We ran GGA-PBEsol on alpha-silicon nitride (P31c) (-1.5% equibiaxial strain in (101̄0), other strain components zero) and found that its energy difference ΔE with respect to the unstrained lattice is 8.329 meV per atom and its mean in-plane normal stress in the tension-positive convention is -8.632 GPa.
We ran GGA-PBE on a freestanding sheet of In₂TeSe (both in-plane lattice constants changed by -1%) and found that its energy difference ΔE with respect to the unstrained lattice is 1.434 meV per atom and its mean normal membrane stress (tension positive) is -0.586 N/m.
When lithium metathiogermanate (Cc) (+2.25% shear, axes [001] and [010]) is calculated with PET-OMAD-S+D3(BJ) (machine-learned potential), the energy difference ΔE with respect to the unstrained lattice is 0.661 meV per atom and the shear stress τ is 0.504 GPa.
We ran GFN1-xTB (tight binding) on GaAl₂As₃ (I4̄m2) (+2% (001) biaxial strain) and found that its energy difference ΔE with respect to the unstrained lattice is 4.037 meV per atom and its mean in-plane normal stress in the tension-positive convention is 1.399 GPa.
When defect chalcopyrite HgAl₂Se₄ (I4̄) (+1.5% (110) biaxial strain) is calculated with MACE-MPA-0 (machine-learned potential), the energy difference ΔE with respect to the unstrained lattice is 2.769 meV per atom and the mean in-plane normal stress in the tension-positive convention is 1.089 GPa.
When titanium dioxide (Fd3̄m) (+2.25% (001) biaxial strain) is calculated with GFN1-xTB (tight binding), the energy difference ΔE with respect to the unstrained lattice is 3.740 meV per atom and the mean in-plane normal stress in the tension-positive convention is 1.256 GPa.
We ran SCAN on 3C-silicon carbide (-3% (001) biaxial strain) and found that its energy difference ΔE with respect to the unstrained lattice is 28.59 meV per atom and its mean in-plane normal stress in the tension-positive convention is -15.27 GPa.
We ran PET-OMat-S (machine-learned potential) on GeSiN₂O (Cm) (+3% (001) biaxial strain) and found that its energy difference ΔE with respect to the unstrained lattice is 20.31 meV per atom and its mean in-plane normal stress in the tension-positive convention is 8.164 GPa.
We ran CHGNet 0.3.0 (machine-learned potential) on MgZnTe₂ (P3m1) (+1.6% equibiaxial strain in (0001), other strain components zero) and found that its energy difference ΔE with respect to the unstrained lattice is 4.596 meV per atom and its mean in-plane normal stress in the tension-positive convention is 1.300 GPa.
We ran r²SCAN on wurtzite zinc telluride (+3% equibiaxial strain in (0001), other strain components zero) and found that its energy difference ΔE with respect to the unstrained lattice is 17.69 meV per atom and its mean in-plane normal stress in the tension-positive convention is 3.141 GPa.
When InGa₂P₃ (P3m1) (-2.4% (112̄0) biaxial strain) is calculated with PET-OMAD-S (machine-learned potential), the energy difference ΔE with respect to the unstrained lattice is 11.63 meV per atom and the mean in-plane normal stress in the tension-positive convention is -3.614 GPa.
We ran SevenNet-l3i5 (machine-learned potential) on AgTe₂Se (I4/mmm) (-1.5% axial strain in the [001] direction) and found that its energy difference ΔE with respect to the unstrained lattice is 1.764 meV per atom and its uniaxial tensile stress (negative in compression) is -1.430 GPa.
We ran Stillinger-Weber (force field) on a freestanding sheet of W₃S₄Se₂ (both in-plane lattice constants changed by +1.2%) and found that its energy difference ΔE with respect to the unstrained lattice is 3.908 meV per atom and its mean normal membrane stress (tension positive) is 1.740 N/m.
We ran PET-OMAD-S (machine-learned potential) on a freestanding sheet of SnPtS₂Se₂ (both in-plane lattice constants changed by +1.6%) and found that its energy difference ΔE with respect to the unstrained lattice is 5.215 meV per atom and its mean normal membrane stress (tension positive) is 1.318 N/m.
We ran GGA-PBE on Ni2GeSi (Pmc21) (+3% biaxial strain in the (001) plane, other dimensions held) (remark: doubtful: it includes the strain energy of another functional's geometry) and found that its energy difference ΔE with respect to the unstrained lattice is -9.457 meV per atom.
When dinickel phosphide (P6̄2m) (-1.2% axial strain in the [0001] direction) is calculated with r²SCAN (remark: doubtful), the energy difference ΔE with respect to the unstrained lattice is 0.626 meV per atom.